| compound | symmetry | case | functional | remark | result |
|---|---|---|---|---|---|
| cluster of 2 tungsten atoms on the (101) face of α-cristobalite SiO2 bearing 4.9 silicon-bound CH3 groups per square nanometer | - | most favorable adsorption geometry found, cluster unreacted with the surface | PBEsol | the same calculation in r2SCAN+rVV10 missed its lab check | E/atom above the bulk metal 6.12 eV; cohesive energy per atom of the adsorbed cluster, including its bonding to the surface, vs. free atoms (positive = bound) 3.02 eV |
| GaN (wurtzite), Gd content 4.17% of cation sites | - | cell and ions relaxed to zero stress, single Ga46Gd2N48 SQS cell | r²SCAN+rVV10 | - | volume/cation 23.13 Å³; c/a 1.624; mean wurtzite internal parameter u 0.3774 |
| diamond cubic silicon | Fd-3m, cubic | Co_{i}-Ga_{Si} associate, lowest-energy configuration for each charge state | HSE06 | - | hydrostatic strain-induced shift in formation energy for charge state q = 0 at ΔV/V = -1.5% 64 meV; hydrostatic strain-induced shift in formation energy for charge state q = 0 at ΔV/V = +1.5% -62 meV; formation energy relative to the unstrained crystal at -2% biaxial strain in the (001) plane, most stable orientation, defect charge 0 104 meV; formation energy relative to the unstrained crystal at +2% biaxial strain in the (001) plane, most stable orientation, defect charge 0 -106 meV; strain-induced shift in formation energy for the lowest-energy defect orientation, uniaxial stress along [110], -1% strain, q = 0 20 meV; strain-induced shift in formation energy for the lowest-energy defect orientation, uniaxial stress along [110], +1% strain, q = 0 -28 meV |
| O vacancy near the amorphous HfO2/amorphous InGaZn4O7 interface | - | 0.2 Å into the amorphous HfO2 from interface 1, total charge 0, reaction: the O vacancy + H2 → 2 H on its cations | RPBE | one path at one site in one model; more than one step, with one saddle converged; not checked against measurements | forward reaction barrier 0.27 eV; ETS − EFS 1.50 eV |
| monoclinic ZrO2(-111), hydroxylated, with 4.5 bridging OH groups per square nanometre | - | etch step *Zr + *OH + HI(g) → *Zr-I + H2O(g) (HI turning OH into H2O), surface area of 1.33 nm² per cell | HSE06-D3(BJ)//r²SCAN+rVV10 | not checked against measurements | binding energy of the reactant on the surface before reaction (negative if bound) -0.61 eV; ΔE_rxn (separated reactants → separated products) -1.08 eV; reaction energy to the adsorbed products, referenced to the separated reactants, excluding desorption -1.91 eV; energy of the desorbed gaseous product relative to its adsorbed state 0.83 eV |
| hexagonal ZnO (zinc oxide) | P6_3mc, hexagonal | wurtzite, (10-10)[0001] shear, all other stress components relaxed | r²SCAN | past the first instability in r2SCAN | Zn-O bond length (most elongated bond of this type) under a shear strain of 31.5% 2.060 Å; Zn-O bond length (most elongated bond of this type) under a shear strain of 32.6% 2.072 Å; Zn-O bond length (most elongated bond of this type) under a shear strain of 35% 2.123 Å |
| beta-Ga2O3 | C2/m | Ca on Ga's site, in its lowest form at each charge | DD-r²SCAN | not checked against measurements | Ω_rel for q = +1 with EF at the valence-band maximum 13.8 Å³; trace of the relaxation volume tensor for q = +1, EF at the CBM 21.0 Å³ |
| Al0.67Sc0.33N (wurtzite), La content 8.33% of cation sites | - | (0001)-oriented film at +1% epitaxial strain, biaxial, one Al28Sc16La4N48 special quasirandom structure, uniform switching through the hexagonal layered (h-BN-type) phase | PBEsol | not checked against measurements | polarization switching barrier 205.8 meV per formula unit; ΔE between final and initial polarization states, E_final − E_initial, with dopants kept on their original sites 10.5 meV per formula unit; ½ΔP on switching, c-axis component 96.0 μC/cm² |
| theta-alumina | - | N_{O} center, charge +2, spin 1/2, on the O site with 3 Al at a mean 1.83 Å, about C1 symmetry, nucleus: Al with 3 O at 1.72 to 1.75 Å and 1 N at 1.91 Å, 1.91 Å from the atom with the most spin | HSE06 | - | ²⁷Al quadrupolar coupling constant 9.26 MHz; EFG asymmetry parameter η 0.59; N↑ − N↓ in the atom's Voronoi cell 0.003 electrons; site-projected net spin of s character (PAW sphere) -0.003 electrons; p-projected spin magnetization within the atom's PAW sphere -0.003 electrons; d-orbital spin population in the atom's PAW sphere 0.003 electrons |
| bare Mo(110) versus 4H-SiC(0001), with one H on each top Si atom | - | initial uptake of MoOCl4 with no inhibitor, at 10 Pa precursor | transition-state theory on rev-vdW-DF2//r²SCAN+rVV10 (no better than guessing on published processes) | this method missed its lab check on sticking probabilities; first steps on ideal surfaces, not a film's selectivity; this approach missed its lab check on selectivity; uptake on Mo(110) may be too high | log10 of the uptake rate on Mo(110) over that on H-terminated SiC (250 °C) 16.7 |
| SiH2I2 adsorbed on a free-standing hexagonal BN monolayer | - | undissociated, 0.74 molecules/nm² | HSE06-D3//r²SCAN+rVV10 | not checked against measurements | adsorption energy (negative if bound) -0.54 eV |
| gas-phase dissociation HfCl(NMe2) → HfCl + NMe2 | - | - | r²SCAN-D4//ωB97X-D3(BJ) | not checked against measurements; the spin-orbit correction may lower a closed shell slightly too much | bond dissociation energy D_0 4.07 eV |